r²SCAN+rVV10 predicts that a Mo atom (in Cl4Mo; bonded to 4 Cl, and to 2 Ag of the surface) of the adsorbed product of the step MoCl5 → MoCl4* + Cl* on clean Ag(111) surface (coverage 0.87 × 10¹⁴ cm⁻²) (remark: may be in another magnetic state; the product may have lower forms) has a shortest Mo–Cl bond of 2.42 Å, a longest Mo–Cl bond of 2.48 Å, a minimum Mo–Ag bond distance to the substrate of 2.72 Å, a d$_{max}$(Mo–Ag) to the surface of 3.28 Å and a z coordinate relative to the highest non-hydrogen atom of the slab without adsorbate of 2.4 Å.